When Ti4MnBi2 in I4/mcm (no spin) is calculated with r²SCAN, the mass per unit volume is 8.03 g/cc, the cohesive energy per atom is 4.04 eV per atom and the DOS at EF is 1.241 per eV per atom.

We ran r2SCAN+U on Ni3TeO6 in R3 and found that its mass per unit volume is 6.36 g/cc and its energy above the convex hull of competing phases is -39 meV per atom.

We ran PBEsol on Ag16Ga8Al7SbTe32 in #82 and found that its mass per unit volume is 5.73 g/cc and its energy above the convex hull of competing phases is 18 meV per atom.

We ran r²SCAN on GdFe2GeC in #63 and found that its mass per unit volume is 8.15 g/cc, its energy above the convex hull of competing phases is 32 meV per atom, its cohesive energy per atom is 5.31 eV per atom and its DOS at EF is 0.28 per eV per atom.

We ran r²SCAN on ZrTiAs in #139 and found that its mass per unit volume is 6.69 g/cc, its energy above the convex hull of competing phases is -86 meV per atom, its cohesive energy per atom is 5.50 eV per atom and its DOS at EF is 0.46 per eV per atom.

We ran r2SCAN+U on LiMnP3O9 in #188 and found that its mass per unit volume is 2.89 g/cc and its energy above the convex hull of competing phases is 55 meV per atom.

When potassium ytterbium selenide in #166 is calculated with r2SCAN+rVV10, the mass per unit volume is 5.48 g/cc, the energy above the convex hull of competing phases is -31 meV per atom, the cohesive energy per atom is 3.97 eV per atom and the DOS at EF is 0.76 per eV per atom.

When Ca2Pd2Bi in #71 is calculated with r²SCAN, the mass per unit volume is 7.09 g/cc, the cohesive energy per atom is 3.72 eV per atom and the DOS at EF is 0.37 per eV per atom.

When Sc11Ga20MoO48 in #22 is calculated with r²SCAN, the mass per unit volume is 5.37 g/cc, the energy above the convex hull of competing phases is 73 meV per atom and the cohesive energy per atom is 5.66 eV per atom.

When B2 MnNi in Pm-3m is calculated with r²SCAN, the mass per unit volume is 7.58 g/cc, the energy above the convex hull of competing phases is -66 meV per atom, the cohesive energy per atom is 4.22 eV per atom and the DOS at EF is 0.50 per eV per atom.

We ran r2SCAN+D4 on TaPtTe5 in #51 and found that its mass per unit volume is 8.05 g/cc and its DOS at EF is 0.191 per eV per atom.

We ran r²SCAN on ordered Mg0.5Hg0.5O in #166 and found that its mass per unit volume is 8.04 g/cc, its energy above the convex hull of competing phases is -1 meV per atom and its cohesive energy per atom is 3.65 eV per atom.

When LiLa2FeO6 in #148 is calculated with r2SCAN+U, the mass per unit volume is 6.43 g/cc and the energy above the convex hull of competing phases is -28 meV per atom.

When Zn2AlO2N in #36 is calculated with r²SCAN, the mass per unit volume is 4.99 g/cc, the energy above the convex hull of competing phases is 11 meV per atom and the cohesive energy per atom is 4.51 eV per atom.

When YMg2Cu9 in #194 is calculated with r²SCAN, the mass per unit volume is 6.90 g/cc, the energy above the convex hull of competing phases is -8 meV per atom, the cohesive energy per atom is 3.72 eV per atom and the DOS at EF is 0.41 per eV per atom.

We ran r2SCAN+rVV10 on BaCa2Br6 in #162 and found that its mass per unit volume is 3.57 g/cc, its energy above the convex hull of competing phases is 39 meV per atom and its cohesive energy per atom is 4.07 eV per atom.